Simulation summary

crystal; case; functional; remark; total spin population on the C atoms [electrons]; total spin population on the F atoms [electrons]; total spin population on the N atoms [electrons]; total spin population on the Si atoms [electrons]
4H-SiC; pair made of a N substitutional on C and a F interstitial, polytype 4H, quasicubic (k) C lattice site, defect charge +1, total spin 1/2, point group ≈ Cs; PBEsol on HSE06 geometries; this charge is never the stable one; 0.37; 0.08; 0.48; 0.07